Calculations on an O atom (bonded to 3 In and 1 Zn; 3.53 Å from the defect) at interstitial H (charge -1; as a hydroxyl; nearest metals Zn at 2.5 Å, In at 2.5 Å, In at 2.7 Å, Zn at 2.7 Å and Zn at 2.8 Å) in amorphous InGaZnO4 (cooled at 270 K/ps) with r²SCAN (remark: not checked against measurements; a learned potential made the glass; the structure isn't a minimum in HSE06; it may ionize in a larger cell; metals trap two of the electrons, and in HSE06 such forms are almost never as stable as charge +1; includes a lasting rearrangement of the glass; without the cell's charged background, about 0.2 eV higher per unit of positive charge; with the core hole its sign may differ) yield an initial-state ΔBE(O 1s) vs. the O mean in the defect-free film of 0.34 eV and a defect-induced initial-state shift in the O 1s binding energy of the same atom of -0.09 eV.